Computed values

HfZrO₄ (HZO) [No. 7], pair made of N at the O position and Y at the Zr position, polar orthorhombic phase, alternating Hf and Zr (001) planes, +1 charge state, 3-fold coordinated O site, C1 symmetry; HSE06 at r²SCAN's lattice; bond length N-O (at the defect) 1.353 Å
HfO₂ (hafnium dioxide) [No. 29], pair made of La at the Hf position and N at the O position, net charge +1, oxygen site of coordination number 3, defect symmetry C1; RPBE at r²SCAN's lattice; bond length N-O (at the defect) 1.402 Å
baddeleyite (zirconium oxide), pair made of N at the O position and Y at the Zr position, net charge +1, oxygen site of coordination number 3, defect symmetry C1; RPBE at r²SCAN's lattice; bond length N-O (at the defect) 1.395 Å